Simulation summary

Compound & Space group & System & Functional & Result \\
\hline
Hf2Zr2NbS10 & P3m1 & - & rev-vdW-DF2 & DOS near EF (about ±0.4 eV) 0.213 states/eV per atom \\
TiVSn2S8 (titanium vanadium tin sulfide) & P2/m & (001) biaxial strain, ε∥ = +2%, ε⊥ = 0 & r2SCAN+D3(BJ) & DOS near EF (about ±0.4 eV) 0.283 states/eV per atom; spin polarization P close to the Fermi level 57.77 %; largest atomic spin magnetic moment 1.151 Bohr magnetons; strain energy 4.613 meV/atom; average in-plane stress (tensile positive) 1.808 GPa \\
CaVSe3 & Pnma & - & DFT (LDA) & magnetic moment per atom 0.20 μB per atom \\
SrAu2 intermetallic & P6/mmm & - & vdW-DF & DOS near EF (about ±0.2 eV) 0.294 states/eV per atom; mean Fermi velocity ⟨vF⟩ 8.680 10⁵ m/s; Voigt–Reuss–Hill shear modulus 15.06 GPa; Hill Young's modulus EH 41.09 GPa; elastic stiffness c11 89.57 GPa; elastic stiffness c12 69.02 GPa \\
Ga4PAsBiSb & Pm & - & DFT-PBEsol & formation energy per atom -0.11 eV atom⁻¹ \\
BeCN2 & I-42d & +1.5% biaxial strain in the (001) plane & GLLB-SC & theoretical bandgap 7.02 eV \\
TiZnBi intermetallic & I4/mmm & - & PET-MAD-S 1.6 (machine-learned potential) & bulk modulus B0 77 GPa \\
LiLu2RuO6 (lithium lutetium ruthenium oxide) & C2/m & - & DFT-HSE06 & magnetic moment per atom 0.30 μB per atom \\
Pb2GeO4 & I4/mmm & - & HSE06+BSE & R(589 nm) 22.49 %; real refractive index (589 nm) 2.804 \\
La2Co4SiGeN2 & Amm2 & spins ferromagnetic & DFT-PBEsol & magnetic moment per atom 0.14 μB per atom \\
Ti3Mo3CN2 & P31m & - & PET-OMat-S (machine-learned potential) & min. optical phonon freq. at Γ (imag. as negative) 170.9 cm⁻¹ \\
V2PdAu intermetallic & P4/mmm & in the V2PdCu lattice & DFT-HSE06 & elastic stiffness c13 234.1 GPa; elastic stiffness c33 463.7 GPa; elastic stiffness c44 166.1 GPa; ν_VRH 0.323 \\
Sc2In2BN5 & R3m & under 20 GPa & PET-OMat-S (machine-learned potential) & atomic volume 10.0 Å3/atom \\
MnSnGe (manganese tin germanide) & I4mm & - & PBEsol+SOC & magnetic moment per atom 0.89 μB per atom \\
Hg2Pb3S4Se & I-4m2 & - & DFT-PBEsol & directionally averaged hole effective mass (harmonic mean) 0.602 m0 \\
Sn3Pb3STe5 & Cm & - & DFT-PBEsol & atomic volume 30.8 Å3/atom \\